| Crystal | Functional | Remark | Energy change of the surface reaction, each species adsorbed on its own [eV] |
|---|---|---|---|
| CH_ad → C_ad + H_ad on Co/Si-terminated CoSi₂(110) | rev-vdW-DF2 | not checked against measurements | 0.91 |
| dissociation of adsorbed AlH₂(N(CH₃)₂) into adsorbed AlH(N(CH₃)₂) and an adsorbed H atom on the Al/Sc-terminated (111) surface of Al₃Sc | RPBE//rev-vdW-DF2 | this method puts whole depositions too far uphill | -0.16 |